DFT results

Within r2SCAN+rVV10, BaZn$_{2}$O$_{3}$ [Immm] is found to have a volume of 13.1 Å³ per atom.

Within DFT-r2SCAN, Pd$_{7}$Al$_{3}$ [C2/m] is found to have a formation energy of -0.76 eV per atom.